First-principles data

## P2Se5 [No. 43]
r²SCAN results
remark: without LO-TO splitting
highest phonon wavenumber at q = 0 (without LO–TO splitting): 413 1/cm

## ordered WSe1.5Te0.5 [No. 156], (0001) biaxial strain, ε = +1.5%
optB88-vdW results
energy relative to the unstrained structure: 6.122 meV/atom
⟨σ∥⟩ (tension positive): 2.795 GPa

## SnCaSi2O7 [No. 5]
r²SCAN results
static dielectric constant κ: 9

## CuAg3 [No. 123]
HSE03 results
calculated band gap: 0.0 eV